| Compound | Space group | Case | Theory | Result |
|---|---|---|---|---|
| Pt6GeSi2 | Fmmm, orthorhombic | +1.6% biaxial strain in the (001) plane, other dimensions held | DFT-PBEsol | N(E) within ~0.2 eV of EF 0.263 states/eV per atom; strain energy 11.86 meV atom⁻¹; mean in-plane stress (negative in compression) 7.475 GPa |
| HfPd2NiGe2 | P-4m2, tetragonal | on the lattice of TiPd2NiGe2 | rMS-RPBEl | N(E) within ~0.2 eV of EF 0.640 states/eV per atom |
| Sc3Ni2Hg | P4/mmm | - | HSE12s | N(E) within ~0.2 eV of EF 0.536 states/eV per atom |
| TaAg | P4/nmm | on the lattice of TaPd | r2SCAN+rVV10 | N(E) within ~0.2 eV of EF 0.810 states/eV per atom; mean Fermi velocity ⟨vF⟩ 4.165 10⁵ m/s |
| V7Cu | I4/mmm | - | TM | N(E) within ~0.2 eV of EF 1.204 states/eV per atom |
| UMn2 | Imma, orthorhombic | - | DFT-r2SCAN | N(E) within ~0.2 eV of EF 1.481 states/eV per atom |
| Nb3B4 | Immm, orthorhombic | +1% biaxial strain in the (100) plane | DFT-r2SCAN | N(E) within ~0.2 eV of EF 0.287 states/eV per atom; strain energy 3.916 meV atom⁻¹; mean in-plane stress (negative in compression) 5.859 GPa |
| IrCu3 | C2/m | +1% biaxial strain in the (001) plane | N12 | N(E) within ~0.2 eV of EF 0.677 states/eV per atom; mean Fermi velocity ⟨vF⟩ 3.753 10⁵ m/s |
| CrB-type YSi | Cmcm | - | WC | N(E) within ~0.2 eV of EF 0.546 states/eV per atom; mean Fermi velocity ⟨vF⟩ 4.236 10⁵ m/s |
| CoAg | P3m1, trigonal | on the lattice of CoCu | DFT-PBEsol | N(E) within ~0.2 eV of EF 0.615 states/eV per atom; mean Fermi velocity ⟨vF⟩ 4.282 10⁵ m/s; spin polarization near EF -52.57 %; largest local spin magnetic moment μ_spin 1.483 Bohr magnetons; MAE (positive for easy axis) 0.094 meV atom⁻¹; uniaxial magnetocrystalline anisotropy constant Ku (positive for easy axis) 1.394 MJ/m³ |
| Ru2NiAl3 | P4/mmm | +1.6% uniaxial strain along [001] | MS-B86bl | N(E) within ~0.2 eV of EF 0.530 states/eV per atom; strain energy 2.135 meV atom⁻¹; uniaxial stress (+ tensile, − compressive) 3.908 GPa |
| ZrNbC2 | P-6m2, hexagonal | at 5 GPa | DFT-PBEsol | N(E) within ~0.2 eV of EF 0.486 states/eV per atom; mean Fermi velocity ⟨vF⟩ 4.649 10⁵ m/s |
| SrMgAg5 | I-4m2 | +1% biaxial strain in the (001) plane, other dimensions held | DFT-PBEsol | N(E) within ~0.2 eV of EF 0.390 states/eV per atom; strain energy 2.029 meV atom⁻¹; mean in-plane stress (negative in compression) 1.600 GPa |
| MnAg3 | P4/nmm, tetragonal | - | DFT-PBEsol | N(E) within ~0.2 eV of EF 0.464 states/eV per atom; spin polarization near EF 0.73 %; largest local spin magnetic moment μ_spin 3.195 Bohr magnetons |
| Ag2Sn | Cmcm | on the lattice of Ag2Al | DFT (LDA) | N(E) within ~0.2 eV of EF 0.209 states/eV per atom |
| A15 Nb3Si | Pm-3n, cubic | +2.4% uniaxial strain along [001] | DFT-r2SCAN | N(E) within ~0.2 eV of EF 1.116 states/eV per atom; uniaxial stress (+ tensile, − compressive) 4.299 GPa |
| ScIrCoB2 | I-4m2, tetragonal | - | r2SCAN+rVV10 | N(E) within ~0.2 eV of EF 0.422 states/eV per atom |
| MnCo2Al4 | R-3m, rhombohedral | - | DFT-PBEsol | N(E) within ~0.2 eV of EF 0.429 states/eV per atom; spin polarization near EF -16.82 %; largest local spin magnetic moment μ_spin 2.658 Bohr magnetons; MAE (positive for easy axis) 0.001 meV atom⁻¹; uniaxial magnetocrystalline anisotropy constant Ku (positive for easy axis) 0.017 MJ/m³; orbital moment of the most magnetic element 0.023 Bohr magnetons |
| YScNb3C4 | Cm, monoclinic | +1.2% biaxial strain in the (001) plane | DFT-r2SCAN | N(E) within ~0.2 eV of EF 0.331 states/eV per atom; strain energy 5.259 meV atom⁻¹; mean in-plane stress (negative in compression) 5.041 GPa |
| La2AlSi | Amm2 | -3% biaxial strain in the (010) plane | DFT-PBEsol | N(E) within ~0.2 eV of EF 0.705 states/eV per atom; strain energy 15.51 meV atom⁻¹; mean in-plane stress (negative in compression) -3.232 GPa |
| ordered Ge0.375Sn0.625 | Fmm2, orthorhombic | - | DFT (LDA) | N(E) within ~0.2 eV of EF 0.077 states/eV per atom |
| TiTaNiAl5 | P4/mmm, tetragonal | - | TM | N(E) within ~0.2 eV of EF 0.670 states/eV per atom; spin polarization near EF 27.60 %; largest local spin magnetic moment μ_spin 0.462 Bohr magnetons |
| Rb3CrS4 | I-43m, cubic | - | N12 | N(E) within ~0.2 eV of EF 0.564 states/eV per atom; spin polarization near EF 99.97 %; largest local spin magnetic moment μ_spin 0.938 Bohr magnetons |
| CoNi5 | P4/mmm | +1.5% biaxial strain in the (001) plane, other dimensions held | optB86b-vdW | N(E) within ~0.2 eV of EF 1.438 states/eV per atom; spin polarization near EF -76.49 %; largest local spin magnetic moment μ_spin 1.681 Bohr magnetons |
| MgPt4PdSb | P4/mmm, tetragonal | - | HSE12s | N(E) within ~0.2 eV of EF 0.252 states/eV per atom |
| MnRh2Cu6 | C2/m | - | DFT-r2SCAN | N(E) within ~0.2 eV of EF 0.483 states/eV per atom; spin polarization near EF 7.13 %; largest local spin magnetic moment μ_spin 3.819 Bohr magnetons |
| NiPdTi2 | Pm, monoclinic | - | PBEsol+SOC | N(E) within ~0.2 eV of EF 1.066 states/eV per atom |
| Ga3PBiSb | P3m1 | - | DFT (LDA) | N(E) within ~0.2 eV of EF 0.090 states/eV per atom |
| NbW2Pt2Al4 | C222, orthorhombic | at 4 GPa | SG4 | N(E) within ~0.2 eV of EF 0.703 states/eV per atom |
| Fe3In | P63/mmc, hexagonal | - | DFT-r2SCAN | N(E) within ~0.2 eV of EF 0.503 states/eV per atom; spin polarization near EF -38.10 %; largest local spin magnetic moment μ_spin 2.725 Bohr magnetons |
| MgIr2Sn2 | Pmmn, orthorhombic | - | DFT-PBEsol | N(E) within ~0.2 eV of EF 0.416 states/eV per atom; GH 57.02 GPa; VRH Young's modulus 150.6 GPa; energy relative to the P-3m1 phase -19.15 meV atom⁻¹; Voigt-Reuss-Hill Poisson ratio ν_VRH 0.320; longitudinal sound velocity vl (polycrystalline) 4.329 km s⁻¹ |
| Hf4TiMo | Amm2, orthorhombic | at 8 GPa | DFT (LDA) | N(E) within ~0.2 eV of EF 1.256 states/eV per atom |